Calculated properties

Within DFT-r2SCAN, a pair made of substitutional phosphorus on the silicon site and substitutional fluorine on the carbon site in 4H-SiC (space group P6₃mc) (4H polytype, charge 0, on the Si site with 4 C at 1.89 to 1.90 Å and the C site with 4 Si at 1.89 Å) (remark: such values missed their lab check) is found to have an initial-state C 1s binding-energy shift from the perfect crystal (one atom 2.3 Å from the defect's centre) of 0.63 eV, an initial-state Si 2p binding-energy shift from the perfect crystal (one atom 2.3 Å from the defect's centre) of 0.38 eV, an initial-state Si 2p binding-energy shift from the perfect crystal (one atom 2.5 Å from the defect's centre, the lower in value of 2 sorts there) of -0.35 eV, an initial-state Si 2p binding-energy shift from the perfect crystal (one atom 2.5 Å from the defect's centre, the higher in value of 2 sorts there) of 0.69 eV, an initial-state C 1s binding-energy shift from the perfect crystal (one atom 2.5 Å from the defect's centre) of 0.58 eV and an initial-state C 1s binding-energy shift from the perfect crystal (one atom 2.8 Å from the defect's centre) of 0.50 eV.
A pair made of hydrogen in an interstitial position and a substitutional silicon dopant in diamond (C) (defect charge of +1) was studied in DFT-r2SCAN (remark: such values missed their lab check), where its initial-state C 1s binding-energy shift from the perfect crystal (one atom 3.2 Å from the defect's centre) equals 1.12 eV and its initial-state C 1s binding-energy shift from the perfect crystal (one atom 3.5 Å from the defect's centre) equals 0.92 eV.